{"formula": "gaseous Co(NH2)2Cl2", "xc": "ωB97M-V//ωB97X-D3(BJ)", "remark": "a ground state's spin is unsure", "energy of the quartet relative to the sextet [kJ/mol]": 2.8, "energy of the doublet relative to the sextet [kJ/mol]": 23.9}